Simulation summary

r2SCAN+rVV10 run on pristine rutile GeO2(110), etch step *Ge + *OH + HCl(g) → *Ge-Cl + H2O(g) (HCl turning OH into H2O; once the site has reacted with 1 HCl), 1.07 nm² surface cell (remark: sensitive to the slab's thickness; charges from the smooth valence density) finished: Bader charge of the reacting O atom at the transition state = -1.27 e, Bader charge of the reacting Cl atom at the transition state = -0.47 e, Bader charge of the reacting H atom at the transition state = 0.52 e
RPBE run on 2H-WS2 [P63/mmc], N on S's site next to Ta on W's site, 2H polytype, at the measured lattice, charge 0, Cs symmetry finished: mean distance from N to 2 W neighbours (for the defect's N) = 2.005 Å
ωB97X-D3(BJ) run on gas-phase formation of HfBrI3 and HI from HfI4 and HBr by protonolysis finished: reaction entropy at 298 K and 1 bar = 13.9 J/(mol K), zero-point contribution to the reaction enthalpy = -1.4 kJ/mol
GGA-PBEsol run on α-cristobalite SiO2(101) with a single-silanol density of 4.9 nm⁻², band of the O-H stretch of weakly hydrogen-bonded OH bonded to Si (the lower in wavenumber of 2 such; one mode per cell) at the reacting site before the step O-H* + Hf(NEt2)4 → O-Hf(NEt2)3* + HNEt2, cell area 1.6 nm² finished: mean length of the stretching bonds = 0.984 Å
r²SCAN run on amorphous In-Ga-O with In:Ga = 1:1, Ga atom (bonded to 5 O at 1.88 to 2.06 Å), sample 8, generated by quenching, no defect introduced (remark: such values missed their lab check; a learned potential made the glass; the sign means little, as η is near 1) finished: quadrupole coupling C_Q of ⁷¹Ga = -16.0 MHz, field-gradient asymmetry η = 0.91
r2SCAN-D4/SMD//B3LYP-D4 with 12 explicit outer waters run on dissociation of [Fe(C2H3N3)2(H2O)4]³⁺ into [Fe(C2H3N3)2(OH)(H2O)3]²⁺ and H⁺ in water, ligand, in any protonation state: 1,2,4-triazole (remark: the same calculation in ωB97M-V/SMD missed its lab check; the method's mean absolute error on like measurements is 2.6 log units) finished: pKa at 25 °C = -2.6
ωB97M-V//ωB97X-D3(BJ) run on gas-phase dissociative ionization e⁻ + YCl3(PMe3) → YCl3⁺ + PMe3 + 2 e⁻ (remark: not checked against measurements) finished: thermochemical threshold energy at 0 K = 12.04 eV
r2SCAN + T-matrix and Boltzmann transport run on bixbyite indium oxide [Ia-3], lanthanum at the indium position (La_In), indium site of C2 point symmetry, charge q = +2, scattering from mobile carriers omitted (remark: this method missed its lab check on dopants that give free carriers; the defect's scattering is probably a little low; rough, as it's largely extrapolated to long waves; rough, as an atom is too loosely held to be harmonic) finished: lattice thermal conductivity at 300 K (1e21 defects/cm³) = 3.38 W/(m K)
PBEsol ΔSCF on r2SCAN+rVV10 geometries run on amorphous HfO2 surface with F at an areal density of 6.7 atoms/nm², F atom (bonded to W; one of 3 alike) of intact adsorbed WF6, adsorption density 0.84 nm⁻² (remark: its lab check passed, but had no case like this; one small patch, and a learned potential made the glass; the surface is metastable, as it has a lower form; a bond of the surface opens) finished: core-level F 1s binding energy (from the vacuum level of the adsorbate-free surface, calibrated to one measured line) = 690.80 eV
TASK on r2SCAN geometries run on F-doped Zn2SnO4 (P4122), 6.25% F_O, 3.1×10²¹ cm⁻³, dopants neutral and periodically repeated, neighbours 3 Zn and 1 Sn, cell held at the undoped r2SCAN lattice, Wyckoff site symmetry 1, SOC off (remark: not checked against measurements; another form is close in energy, and other methods may prefer it) finished: Fermi level above the conduction band edge (undoped host with as many electrons in rigid bands) = 1.801 eV, density of states at the Fermi level (undoped host with as many electrons in rigid bands) = 3.8e+21 per eV per cm³
DD-RSH-CAM run on Al7BN8 [Cm], gold at the boron position (Au_B), chemically ordered alloy finished: highest stable charge = 2 e, lowest stable charge = -2 e
RPBE//rev-vdW-DF2 run on adsorbed SiH2I on the Ni-terminated δ-phase Ni2Si(100) slab (lattice parameters b < a < c) with a preadsorbed CO coverage of 5.7 nm⁻², surface cell area 1.05 nm² (remark: the same calculation in rev-vdW-DF2 missed its lab check on clean surfaces; the layer rearranges into a higher form than its reference, and a lower one may exist) finished: formation energy (against SiH4(g), HI(g) and H2(g)) = -1.13 eV
r2SCAN ΔSCF run on monoclinic ZrO2 [P21/c], Y on Zr's site next to Y on Zr's site, charge 0, atom: O with 1 O at 1.49 Å, 1 Zr at 2.21 Å and 1 Y at 2.23 Å, 2.2 Å from the defect (remark: such values missed their lab check) finished: core-level O 1s binding-energy shift (relative to the same site in the perfect crystal) = 2.50 eV, core-level O 1s binding-energy shift (relative to the mean over O's sites in the perfect crystal) = 2.28 eV, initial-state part of the O 1s shift (relative to the same site in the perfect crystal) = 2.29 eV, final-state (screening) part of the O 1s shift (relative to the same site in the perfect crystal) = 0.21 eV
r2SCAN+rVV10 with HSE06 band edges run on α-bismuth selenide, barium at the bismuth position (Ba_Bi), growth conditions chosen to minimise the dopant's formation energy, chemical potentials of -5.07 eV (Ba) and -1.09 eV (Bi) referenced to the elements (remark: not checked against measurements) finished: formation energy with Fermi level at valence band top (charge +1) = 1.42 eV, formation energy with Fermi level at valence band top (charge -1) = 1.35 eV, formation energy with Fermi level in mid gap = 0.94 eV
r2SCAN+rVV10 run on C2H6 on the clean TiN(111) surface, Ti-terminated, molecularly adsorbed at 1.08 per nm² (remark: the slab's magnetism is unchecked; the slab's magnetism is probably much exaggerated; at best metastable, as a reacted form is lower in r2SCAN+rVV10) finished: shortest bond from adsorbate C to surface Ti = 2.75 Å, largest change in C-H bond length on adsorption = 0.021 Å, largest change in C-C bond length on adsorption = -0.004 Å
r2SCAN+rVV10 run on HfOF2 in amorphous form, reaction Hf* + 4 F* + 3 HCOOH(g) → Hf vacancy + HfF(HCOO)3(g) + 3 HF(g) at a top Hf atom (originally bonded to 6 F), 1.39 nm² surface cell (remark: this method missed its lab check on which materials etch; one site of one small amorphous model) finished: overall reaction energy per atom removed = 3.33 eV